HISS + transition-state theory with a kT/h prefactor predicts that a near-interface Si dangling bond with three Si back-bonds at HfSiO₄/Si(001) (0.6 Å into the Si from interface 1, the upper (001) face of Si against HfSiO4, total charge +1, reaction: Si-H + H in a bond of the channel → bare Si + H2) (remark: one path at one site in one model; the H2 is bound to the site; the reactants have a lower arrangement; the same calculation in HSE06 missed its lab check) has a lg(kf/s⁻¹), ZPE-corrected, at 125 °C of 2.2 and a lg(kf/s⁻¹), ZPE-corrected, at 400 °C of 6.8.

HSE06 + transition-state theory with a kT/h prefactor predicts that near-interface V_O for SiO₂ on the polar c-plane faces of 4H-SiC (3.1 Å into the amorphous SiO2 from interface 1, the Si face, (0001), of 4H-SiC against SiO2, total charge 0, reaction: Si-Si + a free H atom → Si• + H-Si, or a bridge of H) (remark: one path at one site in one model; the reactants have a lower arrangement; not checked against measurements) has a lg(kf/s⁻¹), ZPE-corrected, at 125 °C of 1.6 and a lg(kf/s⁻¹), ZPE-corrected, at 400 °C of 6.4.

HISS + transition-state theory with a kT/h prefactor gives the AsGaIn≡As• defect near the interface of Al₂O₃ on As-ended In₀.₅Ga₀.₅As(001) (1.3 Å into the In0.5Ga0.5As from interface 1, the upper As-terminated (001) face of In0.5Ga0.5As against Al2O3, total charge 0, reaction: As-H + NH3 → As-NH2 + H2) (remark: one path at one site in one model; may include a change elsewhere in the stack; not checked against measurements) a lg(kf/s⁻¹), ZPE-corrected, at 125 °C of -17.2, a lg(kf/s⁻¹), ZPE-corrected, at 400 °C of -4.7, a log10 k_−1 (k_−1 in s⁻¹, reverse step, ZPE-corrected) at 125 °C of -3.0 and a log10 k_−1 (k_−1 in s⁻¹, reverse step, ZPE-corrected) at 400 °C of 3.7.

HISS + transition-state theory with a kT/h prefactor gives a vacant N site near the interface of Si₃N₄ on both polar faces of Al₀.₂₅Ga₀.₇₅N (1.4 Å into the amorphous Si3N4 from interface 2, the N face, (000-1), of Al0.25Ga0.75N against Si3N4, total charge +1, reaction: the N vacancy + H2 → 2 H on its cations) (remark: one path at one site in one model; the bonds that change differ from those named; the reactants have a lower arrangement; not checked against measurements) a lg(kf/s⁻¹), ZPE-corrected, at 125 °C of 3.0 and a lg(kf/s⁻¹), ZPE-corrected, at 400 °C of 7.3.

r2SCAN + transition-state theory with a kT/h prefactor gives oxygen vacancy near the interface of (0001)-oriented Al₀.₂₅Ga₀.₇₅N with Al₂O₃ (1.1 Å into the amorphous Al2O3 from interface 2, the N face, (000-1), of Al0.25Ga0.75N against Al2O3, total charge +2, reaction: among the atoms of H in the O vacancy + H on a nearby anion, a step that breaks Al-O, Al-O, O-Al and O-H and forms O-H) (remark: one path at one site in one model; a more direct path may be much lower; not checked against measurements) a lg(kf/s⁻¹), ZPE-corrected, at 125 °C of -6.2, a lg(kf/s⁻¹), ZPE-corrected, at 400 °C of 1.9, a log10 k_−1 (k_−1 in s⁻¹, reverse step, ZPE-corrected) at 125 °C of -10.6 and a log10 k_−1 (k_−1 in s⁻¹, reverse step, ZPE-corrected) at 400 °C of -0.8.

HSE06 + transition-state theory with a kT/h prefactor gives a Ge dangling bond (backed by three O) near the interface of GeO2 on Ge(001) (3.7 Å into the amorphous GeO2 from interface 2, total charge 0, reaction: Ge-H + HCl → Ge-Cl + H2) (remark: one path at one site in one model; the reactants have a lower arrangement; not checked against measurements) a lg(kf/s⁻¹), ZPE-corrected, at 125 °C of -17.7 and a lg(kf/s⁻¹), ZPE-corrected, at 400 °C of -5.0.

HISS + transition-state theory with a kT/h prefactor gives an O vacancy near the a-Al₂O₃/ZnO(112̄0) interface (5.5 Å into the ZnO from interface 1, total charge 0, reaction: the O vacancy + H2 → 2 H on its cations) (remark: one path at one site in one model; not checked against measurements) a lg(kf/s⁻¹), ZPE-corrected, at 125 °C of 7.9, a lg(kf/s⁻¹), ZPE-corrected, at 400 °C of 10.2, a log10 k_−1 (k_−1 in s⁻¹, reverse step, ZPE-corrected) at 125 °C of -9.7 and a log10 k_−1 (k_−1 in s⁻¹, reverse step, ZPE-corrected) at 400 °C of -0.2.

HSE06 + transition-state theory with a kT/h prefactor gives a normal Si-O bond in the near-interface region of SiO₂ on the polar faces of GaN (1.3 Å into the amorphous SiO2 from interface 1, the Ga face, (0001), of GaN against SiO2, total charge 0, reaction: Si-O + NH3 → Si-NH2 + H-O) (remark: one path at one site in one model; the molecule starts bonded to another atom; not checked against measurements) a lg(kf/s⁻¹), ZPE-corrected, at 125 °C of -29.6 and a lg(kf/s⁻¹), ZPE-corrected, at 400 °C of -12.0.

HSE06 + transition-state theory with a kT/h prefactor predicts that a threefold-coordinated Ga atom with one dangling bond and three N neighbours, near the interface between SiO₂ and the polar faces of Al₀.₂₅Ga₀.₇₅N (0.6 Å into the Al0.25Ga0.75N from interface 1, the metal face, (0001), of Al0.25Ga0.75N against SiO2, total charge 0, reaction: among the atoms of Ga-H + HF, a step that breaks Ga-H and O-H and forms Al-F, Ga-O, Ga-O and H-H) (remark: one path at one site in one model; a more direct path may be much lower; may include a change elsewhere in the stack; more than one step, with one saddle converged; not checked against measurements) has a lg(kf/s⁻¹), ZPE-corrected, at 125 °C of 3.2, a lg(kf/s⁻¹), ZPE-corrected, at 400 °C of 7.4, a log10 k_−1 (k_−1 in s⁻¹, reverse step, ZPE-corrected) at 125 °C of 9.8 and a log10 k_−1 (k_−1 in s⁻¹, reverse step, ZPE-corrected) at 400 °C of 11.3.

HISS + transition-state theory with a kT/h prefactor predicts that an ordinary near-interface As–As bond in Al₂O₃/GaAs(001) (As-terminated substrate) (1.0 Å into the GaAs from interface 1, the upper As-terminated (001) face of GaAs against Al2O3, total charge +1, reaction: among the atoms of As-H-As, a step that breaks As-As and As-H and forms As-As and As-H) (remark: one path at one site in one model; a more direct path may be much lower; a lower spin state wasn't relaxed; not checked against measurements) has a lg(kf/s⁻¹), ZPE-corrected, at 125 °C of -0.8, a lg(kf/s⁻¹), ZPE-corrected, at 400 °C of 5.1, a log10 k_−1 (k_−1 in s⁻¹, reverse step, ZPE-corrected) at 125 °C of -4.7 and a log10 k_−1 (k_−1 in s⁻¹, reverse step, ZPE-corrected) at 400 °C of 2.7.

r2SCAN+rVV10 + transition-state theory with a kT/h prefactor predicts that an O vacancy near the interface of amorphous SiO₂ on single-layer MoS₂ (2.5 Å into the amorphous SiO2 from interface 1, total charge 0, reaction: Si-Si + HCl → Si-Cl + H-Si) (remark: one path at one site in one model; not checked against measurements) has a lg(kf/s⁻¹), ZPE-corrected, at 125 °C of 3.4, a lg(kf/s⁻¹), ZPE-corrected, at 400 °C of 7.5, a log10 k_−1 (k_−1 in s⁻¹, reverse step, ZPE-corrected) at 125 °C of -22.6 and a log10 k_−1 (k_−1 in s⁻¹, reverse step, ZPE-corrected) at 400 °C of -7.9.

r2SCAN+rVV10 + transition-state theory with a kT/h prefactor predicts that an O dangling bond (backed by one Si) near the interface of SiO₂ on Si₀.₅Ge₀.₅(001) strained to Si (5.3 Å into the amorphous SiO2 from interface 1, total charge 0, reaction: O-H + H′2 → O-H′ + HH′) (remark: one path at one site in one model; the reactants have a lower arrangement; the same calculation in HSE06 missed its lab check) has a lg(kf/s⁻¹), ZPE-corrected, at 125 °C of -21.0 and a lg(kf/s⁻¹), ZPE-corrected, at 400 °C of -6.9.

HSE06 + transition-state theory with a kT/h prefactor gives an interface-adjacent O vacancy for o-HfO₂(100) on a-SiO₂ (1.9 Å into the amorphous SiO2 from interface 1, total charge 0, reaction: Si-Si + H2O → Si-OH + H-Si) (remark: one path at one site in one model; the bonds that change differ from those named; not checked against measurements) a lg(kf/s⁻¹), ZPE-corrected, at 125 °C of -14.2, a lg(kf/s⁻¹), ZPE-corrected, at 400 °C of -2.9, a log10 k_−1 (k_−1 in s⁻¹, reverse step, ZPE-corrected) at 125 °C of -8.9 and a log10 k_−1 (k_−1 in s⁻¹, reverse step, ZPE-corrected) at 400 °C of 0.2.

r2SCAN + transition-state theory with a kT/h prefactor predicts that an O vacancy near the interface of amorphous La2O3 on amorphous SiO2 (1.2 Å into the amorphous SiO2 from interface 1, total charge 0, reaction: Si-Si + HF → Si-F + H-Si) (remark: one path at one site in one model; may include a change elsewhere in the stack; not checked against measurements) has a lg(kf/s⁻¹), ZPE-corrected, at 125 °C of -4.5 and a lg(kf/s⁻¹), ZPE-corrected, at 400 °C of 2.8.

RPBE + transition-state theory with a kT/h prefactor predicts that a regular Hf-O bond near the interface of HfO2 on Ge(001) (1.8 Å into the amorphous HfO2 from interface 1, the upper (001) face of Ge against HfO2, total charge 0, reaction: among the atoms of Hf-O + HF, a step that breaks O-Hf, O-Hf, O-Hf, O-Hf, Hf-O and O-H and forms O-Hf and O-H) (remark: one path at one site in one model; a more direct path may be much lower; not checked against measurements) has a lg(kf/s⁻¹), ZPE-corrected, at 125 °C of -9.9, a lg(kf/s⁻¹), ZPE-corrected, at 400 °C of -0.3, a log10 k_−1 (k_−1 in s⁻¹, reverse step, ZPE-corrected) at 125 °C of -15.0 and a log10 k_−1 (k_−1 in s⁻¹, reverse step, ZPE-corrected) at 400 °C of -3.4.

HSE06 + transition-state theory with a kT/h prefactor gives a vacant O site near the interface of (001)-oriented monoclinic ZrO₂ on amorphous SiO₂ (0.2 Å into the monoclinic ZrO2 from interface 1, total charge 0, reaction: the O vacancy + H2 → 2 H on its cations) (remark: one path at one site in one model; not checked against measurements) a lg(kf/s⁻¹), ZPE-corrected, at 125 °C of 3.4, a lg(kf/s⁻¹), ZPE-corrected, at 400 °C of 7.5, a log10 k_−1 (k_−1 in s⁻¹, reverse step, ZPE-corrected) at 125 °C of -7.4 and a log10 k_−1 (k_−1 in s⁻¹, reverse step, ZPE-corrected) at 400 °C of 1.1.

RPBE + transition-state theory with a kT/h prefactor gives a normal Hf–O bond near the HfO₂/InP interface on the In-terminated (001) face (3.0 Å into the amorphous HfO2 from interface 1, the upper cation-terminated (001) face of InP against HfO2, total charge 0, reaction: Hf-O + H2 → Hf-H + H-O) (remark: one path at one site in one model; the bonds that change differ from those named; not checked against measurements) a lg(kf/s⁻¹), ZPE-corrected, at 125 °C of 6.5, a lg(kf/s⁻¹), ZPE-corrected, at 400 °C of 9.4, a log10 k_−1 (k_−1 in s⁻¹, reverse step, ZPE-corrected) at 125 °C of 8.8 and a log10 k_−1 (k_−1 in s⁻¹, reverse step, ZPE-corrected) at 400 °C of 10.7.

HISS + transition-state theory with a kT/h prefactor gives a near-interface Si dangling bond with three Si back-bonds at Al₂O₃/Si(001) (0.5 Å into the Si from interface 2, the lower (001) face of Si against Al2O3, total charge 0, reaction: Si-H → bare Si + H on a nearby anion) (remark: one path at one site in one model; the same calculation in HSE06 missed its lab check) a lg(kf/s⁻¹), ZPE-corrected, at 125 °C of -13.5, a lg(kf/s⁻¹), ZPE-corrected, at 400 °C of -2.5, a log10 k_−1 (k_−1 in s⁻¹, reverse step, ZPE-corrected) at 125 °C of 3.3 and a log10 k_−1 (k_−1 in s⁻¹, reverse step, ZPE-corrected) at 400 °C of 7.5.

r2SCAN + transition-state theory with a kT/h prefactor gives DB_In (back bonds to 2 P + 1 O) near the Al₂O₃/InP interface on the In-terminated (001) face of InP (0.5 Å into the InP from interface 1, the upper cation-terminated (001) face of InP against Al2O3, total charge 0, reaction: In-H → bare In + H in a nearby bond) (remark: one path at one site in one model; the bonds that change differ from those named; not checked against measurements) a lg(kf/s⁻¹), ZPE-corrected, at 125 °C of -3.7, a lg(kf/s⁻¹), ZPE-corrected, at 400 °C of 3.3, a log10 k_−1 (k_−1 in s⁻¹, reverse step, ZPE-corrected) at 125 °C of 7.2 and a log10 k_−1 (k_−1 in s⁻¹, reverse step, ZPE-corrected) at 400 °C of 9.8.

r2SCAN+rVV10 + transition-state theory with a kT/h prefactor predicts that an O vacancy near the interface of SiO₂ on Si₀.₇₅Ge₀.₂₅(001) at the in-plane lattice constant of Si (2.0 Å into the amorphous SiO2 from interface 1, total charge 0, reaction: Si-Si + NH3 → Si-NH2 + H-Si) (remark: one path at one site in one model; an end point may not be fully relaxed; may include a change elsewhere in the stack; more than one step, with one saddle converged; not checked against measurements) has a lg(kf/s⁻¹), ZPE-corrected, at 125 °C of 2.2 and a lg(kf/s⁻¹), ZPE-corrected, at 400 °C of 6.8.